Pt(111) on Hf-ended SrHfO3(010) (orthorhombic perovskite structure) by r2SCAN+rVV10 (remark: this method failed a lab check: a work of adhesion's change between two substrates) → work of separation 1.46 J/m², work of adhesion (at most twice the metal's surface energy) 1.46 J/m², contact angle 108 degrees